First-principles data

LiAg₂Al in #225, crystal structure from r2SCAN | LAK | ρ₀λ product (constant mean free path approximation) 8.74 ×10⁻¹⁶ Ω m²
a-InZnO (In:Zn = 1:2), In atom (bonded to 6 O; 3.99 Å from the defect) at an O vacancy holding two H (charge +2; as one H on metal and a hydroxyl; the missing O was bonded to 2 In and 2 Zn; nearest metals Zn at 2.0 Å, In at 2.1 Å, In at 2.6 Å, Zn at 3.0 Å and Zn at 3.0 Å) | HSE06 on r²SCAN geometries (remark: such values missed their lab check, which had only other elements; a learned potential made the glass) | ¹¹⁵In nuclear quadrupole coupling constant (C_Q) -179 MHz
Y₂CuGe₆ in #38, crystal structure from r2SCAN, cell edges b, a, c in order of increasing length | r²SCAN | G/A (ballistic) across (001) 0.227 ×10¹⁵ S/m² | G/A (ballistic) across (100) 0.339 ×10¹⁵ S/m² | G/A (ballistic) across (010) 0.356 ×10¹⁵ S/m² | G/A (ballistic) across (110) 0.316 ×10¹⁵ S/m² | G/A (ballistic) across (101) 0.337 ×10¹⁵ S/m² | G/A (ballistic) across (011) 0.352 ×10¹⁵ S/m²
Ga-doped wurtzite Al₀.₇₅Sc₀.₂₅N with Ga on 16.7% of cation sites, (0001) film, biaxial strain ε = -3%, one quasi-random cation arrangement in an Al₂₈Sc₁₂Ga₈N₄₈ cell | r²SCAN+rVV10 (remark: not checked against measurements) | static k value perpendicular to the c-axis at fixed strain 9.04 | clamped static relative permittivity along the c axis 10.70
cubic zinc-blende ZnO with 75% of the cations substituted by Mg, no applied stress, one SQS realization with cell contents Mg₃₆Zn₁₂O₄₈ | HSE06 on r²SCAN+rVV10 geometries (remark: not checked against measurements) | VBM relative to wurtzite, aligned at the anions -0.08 eV | conduction band edge position relative to the wurtzite conduction band edge, aligned at the anions -0.15 eV
Mg + S system (two neutral atoms in free space), energetically lowest electronic state obtained | scalar-relativistic r²SCAN | E(HOMO) at a distance of 0.4 Å -4.65 eV | E(HOMO) at a distance of 0.45 Å -5.98 eV | E(HOMO) at a distance of 0.5 Å -5.61 eV | E(HOMO) at a distance of 0.6 Å -6.01 eV | E(HOMO) at a distance of 0.7 Å -6.07 eV | E(HOMO) at a distance of 0.8 Å -5.93 eV
a-GaZnO (Ga:Zn = 1:1), O atom (neighbours Ga at 1.85 Å (which has 4 O), Zn at 1.93 Å (3 O), Zn at 2.07 Å (4 O), Zn at 2.14 Å (4 O); 2.88 Å from the defect) at interstitial H (charge 0; as H on metal; nearest metals Zn at 1.7 Å, Zn at 1.9 Å, Ga at 3.1 Å, Zn at 3.4 Å and Ga at 3.6 Å) | HSE06 on r²SCAN geometries (remark: a learned potential made the glass; the structure isn't a minimum in HSE06; this form is never the stable one in HSE06) | ¹⁷O a_iso -12.4 MHz | ¹⁷O hyperfine principal value (smallest in magnitude) -3.2 MHz | oxygen-17 principal hyperfine parameter A of intermediate magnitude -3.4 MHz | principal ¹⁷O hyperfine coupling constant of largest magnitude -30.5 MHz
gas-phase reaction InMe2(NEt2) → InHMe2 + EtN=CHMe | ωB97M-V//PBE0-D3(BJ) (remark: not checked against measurements) | single-step enthalpy barrier at 298 K 121.9 kJ mol⁻¹ | one-step Gibbs energy of the transition state relative to the reactants at 298 K and 1 bar 126 kJ mol⁻¹ | one-step Gibbs energy of the transition state relative to the reactants at 500 K and 1 bar 127 kJ mol⁻¹ | one-step Gibbs energy of the transition state relative to the reactants at 700 K and 1 bar 126 kJ mol⁻¹
surface reaction IrH(PF₃)₃* → Ir(PF₃)₃* + H* on the Si-terminated IrSi(011) surface (axes b < a < c) | rev-vdW-DF2 | iridium-hydrogen distance in the activated complex (bond being broken) 2.15 Å | ν‡ (magnitude of the imaginary frequency, fixed slab) 296 cm⁻¹ | Q_ads^TS (Bader, net) -0.22 e | zero-point energy contribution to the forward activation barrier -0.03 eV
Al(C2H5)Cl2 adsorbed on Al/Rh-terminated RhAl(110) | RPBE//rev-vdW-DF2 (remark: the same calculation in rev-vdW-DF2 missed its lab check) | energy of adsorption (negative = exothermic) -0.75 eV | ΔE_form (ref. Al(s), CH₄(g), HCl(g), H₂(g)) -1.24 eV
Pd₃As in #82, crystal structure from r2SCAN | HSE06 + Boltzmann transport with a constant relaxation time (remark: the same calculation in r2SCAN missed its lab check on Hall coefficients for a constant mean free path; the mean Hall coefficient's sign depends on the scattering that is assumed; so anisotropic that a polycrystal's value can lie far from the mean) | weak-field ordinary Hall coefficient at 295 K with the magnetic field along the a axis -0.103 ×10⁻¹⁰ m³/C | low-field ordinary RH (295 K, H ∥ c) 0.673 ×10⁻¹⁰ m³/C | direction-averaged initial slope dρ_H/dB of the ordinary Hall resistivity at 295 K (negative if electron-like) 0.156 ×10⁻¹⁰ m³/C
the aqueous cleavage of the Si-N bond of Si(NH2)3-NH2 (a cluster model of silicon nitride) by F⁻, 3 further explicit waters, etchant at 1 mol/L, associative path | ωB97M-V/SMD//B3LYP-D4 (remark: this method missed its lab check; ωB97M-V's Si-N barriers are far below those from measured etch rates) | ΔE‡_elec(gas) contribution to ΔG‡ (25 °C) -33.3 kJ mol⁻¹ | contribution of implicit solvation to the free energy of activation at 25 °C 29.2 kJ mol⁻¹ | ZPE contribution to ΔG‡ at 25 °C 17.0 kJ mol⁻¹ | thermal enthalpy contribution to the Gibbs free energy of activation at 25 °C -6.9 kJ mol⁻¹ | entropy correction (-TΔS) to the Gibbs activation energy at 25 °C 68.0 kJ mol⁻¹
clean α-Al₂O₃(0001) slab, C atom (in C4H10AlO; bonded to 3 H and Al, and to Al of the surface) of reacted AlMe2(OiPr) (split into C4H10AlO (on Al and O) and CH3 (on Al)), coverage = 0.73/nm2 | HSE06 ΔSCF on r²SCAN+rVV10 geometries (remark: not checked against measurements; other products may be lower) | C 1s CLS (reference: C bonded to 3 H and Al in AlMe2(OiPr) gas) 0.14 eV
added Ru atom in hydrogenated amorphous silicon carbide with 42% H (SiC:H), midgap Fermi level | r²SCAN (remark: not checked against measurements; the glass is a bond-switching model) | q of the most stable charge state 0.00 e
gas-phase reaction Hf(CH3)2Cp2 + SiCl(OSiH3)3 → Hf(CH3)Cp2Cl + Si(CH3)(OSiH3)3, second reactant: a molecular model of a chloride; surface modeled: silica | PBE0-D3(BJ)//ωB97X-D3(BJ) (remark: not checked against measurements) | ΔrH(298 K) -117.6 kJ mol⁻¹
tin interstitial in amorphous W₄N, inserted into the largest voids, then relaxed, average over sites | r²SCAN (remark: not checked against measurements; a learned potential made the glass) | formation energy with μ_Sn = E(bulk Sn) 2.13 eV
gas-phase dissociative ionization e⁻ + PH2(NHMe) → PH(NHMe) + H⁺ + 2 e⁻ | B2GP-PLYP-D3(BJ)//ωB97X-D3(BJ) (remark: not checked against measurements) | thermochemical reaction threshold ΔE(0 K) 16.68 eV
gas-phase dissociation Ge(vinyl)3⁻ → Ge(vinyl)2⁻ + C2H3 | ωB97M-V//ωB97X-D3(BJ) (remark: not checked against measurements) | ΔE of dissociation at 0 K 2.97 eV
hydroxylated monoclinic ZrO2(-111), with 4.5 bridging OH per nm², carrying the product of O-H* + Ru(EtCp)2 → O-Ru(EtCp)* + EtCpH, reaction Ru(EtCp)* + H2 → RuH* + EtCpH, 1.33 nm² supercell | r²SCAN+rVV10 (remark: the precursor's own reaction is doubtful) | dTS(H–C) of the bond formed in the reaction 1.12 Å | dTS(Ru–H) of the bond formed in the reaction 1.58 Å | H-H separation in the transition state, bond broken in the reaction 2.93 Å | Ru-C interatomic distance at the TS geometry (min. of 5 bonds broken in the reaction) 2.04 Å | longest of the 5 scissile Ru–C bond lengths in the TS geometry 2.37 Å | lower bound on the imaginary frequency of the transition state 101 cm⁻¹
electron-induced heterolytic dissociation Co(CO)₂(NO)(OH₂) → Co(CO)₂(NO)⁻ + H₂O⁺ in the gas phase | ωB97M-V//ωB97X-D3(BJ) (remark: not checked against measurements; spin-contaminated) | thermochemical reaction threshold ΔE(0 K) 11.46 eV
the gas-phase dissociative ionization e⁻ + WCl5(NHMe) → WCl5 + NHMe⁺ (rearranged) + 2 e⁻ | ωB97M-V//ωB97X-D3(BJ) (remark: not checked against measurements; far from the other functionals) | thermochemical reaction threshold ΔE(0 K) 7.98 eV
180° wall between polar domains on the (10-10) plane of wurtzite Zn₀.₇₅₀Mg₀.₂₅₀O, IDB* zigzag wall, one random alloy configuration, 216-site supercell | HSE06 on r²SCAN+rVV10 geometries (remark: not checked against measurements) | σDW 135 mJ/m² | mean energy barrier for one-step propagation of a planar domain wall 215 mJ/m²
SiGe (F-43m) with Pb on 3.12% of the Ge sites (7.3×10²⁰ cm⁻³), ordered alloy, periodic array of neutral dopants, at the undoped r2SCAN lattice, no spin-orbit coupling | HSE06 on r²SCAN geometries (remark: this method missed its lab check) | computed Eg(doped) − Eg(undoped), taken between host-like band edges -0.050 eV
GaAl₇N₈ in #8, interstitial chlorine atom (Clᵢ), ordered alloy | HSE | dNN(Cl–N) at q = +1 1.68 Å | dNN(Cl–Al) at q = -1 2.18 Å